Calculated properties

DFT-PBE predicts that trigonal YIn2N3 in P-3m1 has a lowest optical phonon at the zone centre (negative if imaginary) of 92.72 cm⁻¹.
DFT-PBE predicts that trigonal Cd3Zn3S4Se2 in P3m1 (-1% biaxial strain parallel to (0001)) has a volume of 23.9 Å³/atom.
PBEsol+U predicts that MnZnSb2O7 in C2 has a magnetic moment of 0.45 μB/atom.
DFT-r2SCAN gives a 2D sheet of Sn2VSe6 a work function of 5.84 eV.